Calculated properties

ZrSSe in P6<sub>3</sub>mc, substitutional phosphorus impurity at the sulfur site, 1/8 substitution; GFN1-xTB (tight binding) (remark: doubtful: it relaxed to a cell whose proportions differ from the given one's by over 8%); electronic DOS in a window of about ±0.4 eV centered on the Fermi energy 0.575 states/eV per atom
Ge<sub>2</sub>SiC in P3m1; DFT-PBEsol; lattice parameter a 3.539 angstrom; c 6.004 angstrom; ρ<sub>calc</sub> 4.725 g/cm3; mean nearest-neighbour distance 2.060 angstrom; shortest interatomic distance 1.906 angstrom
AlGaN<sub>2</sub> in P3m1, with +1.6% equibiaxial strain applied parallel to (0001); DFT-PBEsol; lattice parameter a 3.197 angstrom; c 10.10 angstrom
MoP<sub>2</sub>(010) surface in Cmc2<sub>1</sub>, 22.3 Å thick layer; vdW-DF2; work function 4.89 eV
ScSrSi<sub>4</sub>(100) surface in I-4m2, 6.3 Å thick layer; DFT-r2SCAN; work function 3.53 eV
Li2Si in R-3m, neutral Li vacancy (13-fold site), 24-atom cell; revPBE; electronic DOS in a window of about ±0.4 eV centered on the Fermi energy 0.189 states/eV per atom
Sn2GeSi3N8 in Pm, neutral Sn vacancy (site 2 of 2), 28-atom cell; DFT-PBE; calculated largest gap near E<sub>F</sub> 0.718 eV; calculated energy of the lowest unoccupied state relative to the highest occupied state 0.133 eV
hexagonal MgCsCl<sub>3</sub>(11-20) surface, 7.4 Å thick layer; HSE06@PBE; EA 1.78 eV